First-principles data

## orthorhombic CsTeF5 (Pnma)
r2SCAN shifted to the HSE06 gap results
onset of direct absorption at 1 per μm: 6.61 eV
computed onset above band gap: 0.22 eV
onset of direct absorption at 10 per μm: 7.01 eV
direct absorption at 589 nm: 0.00 per μm
efficiency of an ideal solar cell 0.5 μm thick by direct absorption: 0.0 %

## trigonal Li3HF2 (P3m1)
r2SCAN shifted to the HSE06 gap results
onset of direct absorption at 1 per μm: 7.00 eV
computed onset above band gap: 0.94 eV
onset of direct absorption at 10 per μm: 7.01 eV
direct absorption at 589 nm: 0.00 per μm
efficiency of an ideal solar cell 0.5 μm thick by direct absorption: 0.0 %

## rhombohedral PbZr(BO3)2 (R-3c)
r2SCAN shifted to the HSE06 gap with spin–orbit coupling results
onset of direct absorption at 1 per μm: 5.04 eV
computed onset above band gap: 0.18 eV
onset of direct absorption at 10 per μm: 5.07 eV
direct absorption at 589 nm: 0.00 per μm
efficiency of an ideal solar cell 0.5 μm thick by direct absorption: 0.0 %

## orthorhombic Rb2CuPS4 (Fddd)
r2SCAN+rVV10 shifted to the HSE06 gap results
onset of direct absorption at 1 per μm: 3.02 eV
computed onset above band gap: 0.20 eV
onset of direct absorption at 10 per μm: 4.20 eV
direct absorption at 589 nm: 0.00 per μm
efficiency of an ideal solar cell 0.5 μm thick by direct absorption: 4.3 %

## C5H8AgBrN2 (C2/m)
r2SCAN+rVV10 shifted to the HSE06 gap results
onset of direct absorption at 1 per μm: 3.85 eV
computed onset above band gap: 0.23 eV
onset of direct absorption at 10 per μm: 3.92 eV
direct absorption at 589 nm: 0.00 per μm
efficiency of an ideal solar cell 0.5 μm thick by direct absorption: 0.1 %

## orthorhombic C8H5FeNO2 (P2_12_12_1)
r2SCAN+rVV10 shifted to the HSE06 gap results
onset of direct absorption at 1 per μm: 5.10 eV
computed onset above band gap: 0.02 eV
onset of direct absorption at 10 per μm: 5.16 eV
direct absorption at 589 nm: 0.00 per μm
efficiency of an ideal solar cell 0.5 μm thick by direct absorption: 0.0 %

## LaCuO2 (P63/mmc)
r2SCAN shifted to the HSE06 gap results
onset of direct absorption at 1 per μm: 3.98 eV
computed onset above band gap: 0.17 eV
onset of direct absorption at 10 per μm: 4.17 eV
direct absorption at 589 nm: 0.00 per μm
efficiency of an ideal solar cell 0.5 μm thick by direct absorption: 0.0 %

## Na3SmDy2Se6 (C2/m)
r2SCAN+rVV10 shifted to the HSE06 gap results
remark: 4f levels left out
onset of direct absorption at 1 per μm: 3.49 eV
computed onset above band gap: 0.91 eV
onset of direct absorption at 10 per μm: 3.57 eV
direct absorption at 589 nm: 0.00 per μm
efficiency of an ideal solar cell 0.5 μm thick by direct absorption: 1.0 %

## monoclinic Mn(CO3)2 (P2_1/c)
r2SCAN+U shifted to the HSE06 gap results
onset of direct absorption at 1 per μm: 3.02 eV
computed onset above band gap: 0.07 eV
onset of direct absorption at 10 per μm: 3.11 eV
direct absorption at 589 nm: 0.00 per μm
efficiency of an ideal solar cell 0.5 μm thick by direct absorption: 4.1 %

## Li3MnO4 (Pmn21)
r2SCAN+U shifted to the HSE06 gap results
onset of direct absorption at 1 per μm: 3.57 eV
computed onset above band gap: 0.05 eV
onset of direct absorption at 10 per μm: 3.89 eV
direct absorption at 589 nm: 0.00 per μm
efficiency of an ideal solar cell 0.5 μm thick by direct absorption: 1.0 %

## tetragonal Rb2SbOF5 (I4mm)
r2SCAN shifted to the HSE06 gap results
onset of direct absorption at 1 per μm: 5.22 eV
computed onset above band gap: 0.07 eV
onset of direct absorption at 10 per μm: 7.34 eV
direct absorption at 589 nm: 0.00 per μm
efficiency of an ideal solar cell 0.5 μm thick by direct absorption: 0.0 %

## rhombohedral AcSAt (R-3m)
r2SCAN shifted to the HSE06 gap with spin–orbit coupling results
onset of direct absorption at 1 per μm: 3.58 eV
computed onset above band gap: 0.42 eV
onset of direct absorption at 10 per μm: 3.73 eV
direct absorption at 589 nm: 0.00 per μm
efficiency of an ideal solar cell 0.5 μm thick by direct absorption: 0.9 %